Calculated properties

formula & case & functional & remark & result \\
\hline
near-interface O_i at the Al$_{0.25}$Ga$_{0.75}$N(0001)/Al$_{2}$O$_{3}$ interface & 3.8 Å into a-Al$_{2}$O$_{3}$, interface 1 = Ga-face (0001) Al$_{0.25}$Ga$_{0.75}$N in contact with Al$_{2}$O$_{3}$, 2 Al + 1 O bonding in the 0 charge state, 3 Al bonding in the -2 charge state & TASK & one site in one model; the same calculation in HSE06 missed its lab check & effective correlation energy U (negative for negative-U behavior), charge state -1 -0.11 eV \\
O vacancy near the interface of Hf$_{0.5}$Zr$_{0.5}$O$_{2}$/SiO$_{2}$ on the Si(001) substrate & interface 4 (bottom Si(001) face against a-SiO$_{2}$), d = 2.6 Å into the SiO$_{2}$, site bonded to 2 Si atoms & r2SCAN & one site in one model; includes a wider rearrangement of the stack; not converged with the cell's size; the same calculation in HSE06 missed its lab check & effective correlation energy U (negative for negative-U behavior), charge state +1 -1.99 eV \\
interstitial O near the interface of amorphous ZrO2 on amorphous Al2O3 & 2.6 Å into the amorphous Al2O3 from interface 2, bonded to 2 Al + 1 O at charge +2, bonded to 3 Al at charge -2 & r2SCAN & one site in one model; the defect moves or rebonds away from this site; its depth differs with its charge; the same calculation in HSE06 missed its lab check & effective correlation energy U (negative for negative-U behavior), charge state 0 0.99 eV \\
Cl interstitial near the amorphous Al$_{2}$O$_{3}$/amorphous InGa$_{3}$Zn$_{2}$O$_{8}$ interface & d = 1.3 Å from interface 2 (a-InGa$_{3}$Zn$_{2}$O$_{8}$ side), Ga_1In_1Zn_1 neighbour shell at q = +1, Ga_1Zn_1 at q = -1 & r2SCAN & one site in one model; includes a wider rearrangement of the stack; involves a charge at which the stack's own anions bond to each other; the defect moves or rebonds away from this site; not converged with the cell's size; the same calculation in HSE06 missed its lab check & effective correlation energy U (negative for negative-U behavior), charge state 0 -0.70 eV \\
nitrogen vacancy near the Al$_{2}$SiO$_{5}$/GaN(0001) interface & GaN (000$\bar{1}$) N-face against Al$_{2}$SiO$_{5}$, interface 2, 0.8 Å into GaN, site bonded to 3 Ga + 1 Si & TASK & one site in one model; includes a wider rearrangement of the stack; the same calculation in HSE06 missed its lab check & effective correlation energy U (negative for negative-U behavior), charge state +2 -0.13 eV; effective correlation energy U (negative for negative-U behavior), charge state +1 2.89 eV; effective correlation energy U (negative for negative-U behavior), charge state 0 0.00 eV; effective correlation energy U (negative for negative-U behavior), charge state -1 0.82 eV \\
near-interface V_Ga for Si$_{3}$N$_{4}$ on polar-face Al$_{0.25}$Ga$_{0.75}$N & 3.9-Å depth in Al$_{0.25}$Ga$_{0.75}$N relative to interface 2, (000$\bar{1}$) (N-polar) Al$_{0.25}$Ga$_{0.75}$N face adjoining Si$_{3}$N$_{4}$, bonded to 4 N atoms & r2SCAN & one site in one model; a nearby site is lower; a lower state of another sort isn't counted; the defect moves or rebonds away from this site; the same calculation in HSE06 missed its lab check & effective correlation energy U (negative for negative-U behavior), charge state -1 0.25 eV \\
N on O's site near the interface of amorphous Al2O3 on amorphous InGaZn4O7 & 0.8 Å into the amorphous Al2O3 from interface 1, at a site bonded to 2 Al + 1 Zn & HSE06 & one site in one model; this method missed its lab check & effective correlation energy U (negative for negative-U behavior), charge state 0 1.79 eV \\
Ga on Si's site near the interface of amorphous SiO2 on amorphous InGaZnO4 & 0.1 Å into the amorphous SiO2 from interface 1, at a site bonded to 4 O & HISS & one site in one model; involves a charge at which the stack's own anions bond to each other; not converged with the cell's size; the same calculation in HSE06 missed its lab check & effective correlation energy U (negative for negative-U behavior), charge state 0 1.05 eV \\
vacancy on the Ga site near the interface of HfO$_{2}$ and GaN (0001) & 3.5-Å depth in GaN relative to interface 1, (0001) (Ga-polar) GaN face adjoining HfO$_{2}$, bonded to 4 N atoms & HSE06 & one site in one model; includes a wider rearrangement of the stack; a broken-symmetry spin state; this method missed its lab check & effective correlation energy U (negative for negative-U behavior), charge state 0 -0.85 eV \\
interstitial oxygen near the interface between amorphous Al$_{2}$O$_{3}$ and bixbyite In$_{2}$O$_{3}$(001) & in amorphous Al$_{2}$O$_{3}$, 5.0 Å away from interface 1, relaxed coordination 2 × Al + 1 × O in charge state 0 and 3 × Al in charge state -2 & r2SCAN & one site in one model; its depth differs with its charge; the same calculation in HSE06 missed its lab check & effective correlation energy U (negative for negative-U behavior), charge state -1 -0.35 eV \\
interstitial O defect in the near-interface region of an amorphous HfO$_{2}$/monolayer MoS$_{2}$ stack & 0.1 Å into the monolayer MoS2 from interface 1, bonded to 1 S at charge 0, bonded to 1 H + 1 Hf at charge -2 & r²SCAN+rVV10 & one site in one model; the defect moves or rebonds away from this site; the same calculation in HSE06 missed its lab check & effective correlation energy U (negative for negative-U behavior), charge state -1 -1.01 eV \\
Ga substituting for Hf near the a-HfO$_{2}$/a-InGa$_{3}$Zn$_{2}$O$_{8}$ interface & 5.8 Å from interface 2 in a-HfO$_{2}$, coordinated by 7 O & HISS & one site in one model; includes a wider rearrangement of the stack; involves a charge at which the stack's own anions bond to each other; the same calculation in HSE06 missed its lab check & effective correlation energy U (negative for negative-U behavior), charge state 0 -1.76 eV \\
interstitial C near the interface of HfO2/SiO2 on Si(001) (model 2) & 0.1 Å into the amorphous SiO2 from interface 3, the second interface of SiO2 with HfO2, bonded to 2 O + 1 Si at charge +2, bonded to 1 Hf + 1 O + 1 Si at charge -1 & r2SCAN & one site in one model; includes a wider rearrangement of the stack; not converged with the cell's size; the same calculation in HSE06 missed its lab check & effective correlation energy U (negative for negative-U behavior), charge state +1 -0.18 eV; effective correlation energy U (negative for negative-U behavior), charge state 0 0.58 eV \\
interstitial C near the interface of Al2O3 on 4H-SiC(0001) & 2.8 Å into the amorphous Al2O3 from interface 1, the Si face, (0001), of 4H-SiC against Al2O3, bonded to 1 Al + 2 O at charge +2, bonded to 2 Al + 1 H + 1 O at charge -2 & HSE06 & one site in one model; its rebonding leaves an atom further out short of a bond; the defect moves or rebonds away from this site; this method missed its lab check & effective correlation energy U (negative for negative-U behavior), charge state 0 0.92 eV; effective correlation energy U (negative for negative-U behavior), charge state -1 0.79 eV \\
unsaturated bond on a Ge atom bonded to three other Ge atoms, close to the interface of GeO$_{2}$ on Ge(110) & z = 0.7 Å into Ge, with z = 0 at interface 2 & HISS & one site in one model; the same calculation in HSE06 failed its lab check on Si and SiC & effective correlation energy U (negative for negative-U behavior), charge state 0 0.55 eV \\
C interstitial near the interface of SiO$_{2}$ on both c-plane faces of 4H-SiC (model no. 3) & SiO$_{2}$/4H-SiC(0001) Si-face interface 1, 1.3 Å into the amorphous SiO$_{2}$, neighbours 1 O, 1 Si at q = +2 and 1 O, 2 Si at q = -2 & HISS & one site in one model; includes a wider rearrangement of the stack; the same calculation in HSE06 missed its lab check & effective correlation energy U (negative for negative-U behavior), charge state +1 0.40 eV; effective correlation energy U (negative for negative-U behavior), charge state 0 2.65 eV; effective correlation energy U (negative for negative-U behavior), charge state -1 0.71 eV \\
Fe substituting for In near the a-HfO$_{2}$/a-In$_{3}$GaZn$_{2}$O$_{8}$ interface & 0.7 Å from interface 2 in a-In$_{3}$GaZn$_{2}$O$_{8}$, coordinated by 6 O & HISS & one site in one model; includes a wider rearrangement of the stack & effective correlation energy U (negative for negative-U behavior), charge state 0 1.74 eV \\
O vacancy near the interface of orthorhombic HfO$_{2}$(100) on amorphous SiO$_{2}$ & 3.3 Å from interface 2 in a-SiO$_{2}$, coordinated by 2 Si & r2SCAN & one site in one model; the same calculation in HSE06 missed its lab check & effective correlation energy U (negative for negative-U behavior), charge state +1 -1.10 eV \\
O vacancy near the interface of SiO$_{2}$ on Si$_{0.5}$Ge$_{0.5}$(001) at the in-plane lattice constant of Si & 0.4 Å from interface 1 in a-SiO$_{2}$, coordinated by 2 Si & HSE06 & one site in one model; this method missed its lab check & effective correlation energy U (negative for negative-U behavior), charge state +1 -2.89 eV \\
near-interfacial V_O center in the SiO$_{2}$ (amorphous)/β-Ga$_{2}$O$_{3}$($\bar{2}$01) stack & 1.0 Å into the β-Ga2O3 from interface 1, at a site bonded to 3 Ga + 1 Si & TASK & one site in one model; not converged with the cell's size; the same calculation in HSE06 missed its lab check & effective correlation energy U (negative for negative-U behavior), charge state +1 -0.83 eV \\
near-interface Si dangling bond with three N back-bonds at Si$_{3}$N$_{4}$/GaN(1$\bar{1}$00) & 5.0 Å into the a-Si$_{3}$N$_{4}$ from interface 2 & TASK & one site in one model; the same calculation in HSE06 missed its lab check & effective correlation energy U (negative for negative-U behavior), charge state 0 0.32 eV \\
Zn substituting for Hf near the a-HfO$_{2}$/a-InGaZnO$_{4}$ interface & 0.5 Å from interface 2 in a-HfO$_{2}$, coordinated by 8 O & r2SCAN & one site in one model; includes a wider rearrangement of the stack; involves a charge at which the stack's own anions bond to each other; not converged with the cell's size; the same calculation in HSE06 missed its lab check & effective correlation energy U (negative for negative-U behavior), charge state +1 0.27 eV; effective correlation energy U (negative for negative-U behavior), charge state 0 0.13 eV \\
O vacancy in the interfacial region between Al$_{2}$O$_{3}$ and the As-terminated GaAs(001) substrate & d = 4.7 Å from interface 1 (upper As-terminated GaAs(001)/a-Al$_{2}$O$_{3}$ interface) into amorphous Al$_{2}$O$_{3}$, coordinated by 2 Al & TASK & one site in one model; a lower structure may be missing; the same calculation in HSE06 missed its lab check & effective correlation energy U (negative for negative-U behavior), charge state +1 -0.67 eV \\
near-interface oxygen vacancy in a-La$_{2}$O$_{3}$/a-HfO$_{2}$ & 4.9 Å from interface 1 in a-La$_{2}$O$_{3}$, coordinated by 4 La & HISS & one site in one model; not converged with the cell's size; the same calculation in HSE06 missed its lab check & effective correlation energy U (negative for negative-U behavior), charge state 0 0.64 eV \\
vacancy on an O site near the interface of nitrided SiO$_{2}$ with Si(001) & 0.9 Å into Si from interface 1, 2-fold Si-coordinated site & TASK & one site in one model; the same calculation in HSE06 missed its lab check & effective correlation energy U (negative for negative-U behavior), charge state -1 -1.55 eV \\
O interstitial near the amorphous HfO$_{2}$/amorphous In$_{2}$O$_{3}$ interface & in amorphous In$_{2}$O$_{3}$, 6.8 Å away from interface 1, relaxed coordination 1 × In + 2 × O in charge state +2 and 4 × In in charge state -2 & TASK & one site in one model; includes a wider rearrangement of the stack; the defect moves or rebonds away from this site; not converged with the cell's size; its depth differs with its charge; the same calculation in HSE06 missed its lab check & effective correlation energy U (negative for negative-U behavior), charge state 0 1.39 eV; effective correlation energy U (negative for negative-U behavior), charge state -1 -0.98 eV \\
Fe on Si's site near the interface of pseudomorphic Si0.75Ge0.25 on Si(001) & depth 2.1 Å in Si$_{0.75}$Ge$_{0.25}$ from interface 1, 4 Si nearest neighbours & HISS & one site in one model & effective correlation energy U (negative for negative-U behavior), charge state 0 0.33 eV; effective correlation energy U (negative for negative-U behavior), charge state -1 0.67 eV \\
substitutional Hf_Si near the interface of HfO$_{2}$ with an Si(001) substrate & 1.3 Å into the Si from interface 2, the lower (001) face of Si against HfO2, at a site bonded to 4 Si & TASK & one site in one model; includes a wider rearrangement of the stack & effective correlation energy U (negative for negative-U behavior), charge state -1 -0.27 eV \\
copper interstitial close to the SiO$_{2}$/Si$_{3}$N$_{4}$ interface & 0.5 Å into the amorphous SiO2 from interface 2, bonded to 2 N + 2 O at charge +2, bonded to 1 N + 1 O + 2 Si at charge -1 & HSE06 & one site in one model; not converged with the cell's size; its depth differs with its charge; this method missed its lab check & effective correlation energy U (negative for negative-U behavior), charge state 0 -0.51 eV \\
interstitial O in a non-crystalline In-Ga-Zn mixed oxide (In:Ga:Zn = 1:2:1 by moles of metal) & at a site where it rests at charge 0 as a peroxide ion, with O bonded to In at 2.11 Å, In at 2.21 Å, and O bonded to Zn at 2.03 Å, Zn at 2.21 Å, In at 2.25 Å & HSE06 (relaxed in HSE06) & a learned potential made the glass; not checked against measurements, and a related check on crystals missed; one site in one model & correlation energy U -1.28 eV \\
O vacancy in the interfacial region between Al$_{2}$O$_{3}$ and the In-terminated InP(001) substrate & 3.5 Å into the amorphous Al2O3 from interface 1, the upper cation-terminated (001) face of InP against Al2O3, at a site bonded to 3 Al & HSE06 & one site in one model; includes a wider rearrangement of the stack; a lower structure may be missing; this method missed its lab check & effective correlation energy U (negative for negative-U behavior), charge state +1 -1.77 eV \\
substitutional Ga on the Si site near the interface of SiO$_{2}$ on the polar faces of Al$_{0.25}$Ga$_{0.75}$N & a-SiO$_{2}$, 2.3 Å from interface 1 on metal-polar Al$_{0.25}$Ga$_{0.75}$N(0001), site with 4 O neighbours & HISS & one site in one model; includes a wider rearrangement of the stack; involves a charge at which the stack's own anions bond to each other; not converged with the cell's size; the same calculation in HSE06 missed its lab check & effective correlation energy U (negative for negative-U behavior), charge state 0 -0.17 eV \\